Calculated properties

The neutral Va_{N} defect in Ca2InN4P (Pmn2_1) was studied in DFT-r2SCAN, where its change of the net moment by a vacancy equals 0.00 μB.
The neutral Va_{O} defect in KO3PdPr (C2/m) was studied in DFT-r2SCAN (remark: 4f moments left out), where its change of the net moment by a vacancy equals 0.00 μB.
The neutral Va_{S} defect in Ag2MgS4Si (Pc) was studied in HSE06+D3, where its change of the net moment by a vacancy equals 0.00 μB.
Within DFT-PBEsol, a neutral N vacancy in Y3GaN (Pm-3m) is found to have a change of the net moment by a vacancy of 0.00 μB.
The neutral Va_{Te} defect in Ag3Te3Y (R-3) was studied in r2SCAN+rVV10, where its change of the net moment by a vacancy equals 0.00 μB.
Within r2SCAN+rVV10, a neutral Se vacancy in Tb3Se2 (R-3m) (remark: 4f moments left out) is found to have a change of the net moment by a vacancy of -0.31 μB.
Within DFT-r2SCAN, the neutral Va_{Pr} defect in H2PrRuSn (P6_3/mmc) (remark: 4f moments left out) is found to have a change of the net moment by a vacancy of 0.00 μB.
A neutral In vacancy in chalcopyrite LiInTe2 (I-42d) was studied in DFT-r2SCAN, where its change of the net moment by a vacancy equals 1 μB.
The neutral Va_{Te} defect in Cd2CuGaTe4 (I-4) was studied in DFT-r2SCAN, where its change of the net moment by a vacancy equals 0.00 μB.
Within DFT-r2SCAN, a neutral N vacancy in Ti8ON7 (Fm-3m) is found to have a change of the net moment by a vacancy of 0.00 μB.
Within r2SCAN+rVV10, a neutral Te vacancy in Ag2ZnSiTe4 (I-42m) is found to have a change of the net moment by a vacancy of 0.00 μB.
The neutral Va_{O} defect in OTi2Zr (Cmmm) was studied in DFT-r2SCAN, where its change of the net moment by a vacancy equals 0.00 μB.
Within r2SCAN+U, the neutral Va_{Si} defect in lithium vanadyl silicate (P4/nmm) is found to have a change of the net moment by a vacancy of 0.00 μB.
Within DFT-r2SCAN, the neutral Va_{Zn} defect in defect chalcopyrite zinc gallium telluride is found to have a change of the net moment by a vacancy of 0.00 μB.
The neutral Va_{Al} defect in AlTeY2 (Cmcm) was studied in r2SCAN+rVV10, where its change of the net moment by a vacancy equals 0.00 μB.
The neutral Va_{Lu} defect in Lu2O5Zr (P1) was studied in DFT-r2SCAN, where its change of the net moment by a vacancy equals 1 μB.
Within r2SCAN+rVV10, a neutral Ag vacancy in Ag2CdSiTe2Se2 (C2) is found to have a change of the net moment by a vacancy of 0.00 μB.
Within DFT-r2SCAN, the neutral Va_{Al} defect in Al3BC3 (P6_3/mmc) is found to have a change of the net moment by a vacancy of 0.00 μB.
Within DFT-r2SCAN, the neutral Va_{Zr} defect in Ge7InZr4 (Pmm2) is found to have a change of the net moment by a vacancy of 0.00 μB.
Within DFT-r2SCAN, the neutral Va_{N} defect in Ca4Ga2N (I4_1/amd) is found to have a change of the net moment by a vacancy of 0.00 μB.
The neutral Va_{O} defect in LiNbO3-type magnesium titanate (R3c) was studied in DFT-HSE06, where its change of the net moment by a vacancy equals 0.00 μB.
Within DFT-r2SCAN, the neutral Va_{Zn} defect in Pt3Sr3Zn2 (Cmcm) is found to have a change of the net moment by a vacancy of 0.00 μB.
The neutral Va_{Pt} defect in Mg2Pt (I4/mcm) was studied in DFT-r2SCAN, where its change of the net moment by a vacancy equals 0.00 μB.
Within r2SCAN+rVV10, a neutral Se vacancy in Ba2YInSe5 (Cmc21) is found to have a change of the net moment by a vacancy of 0.00 μB.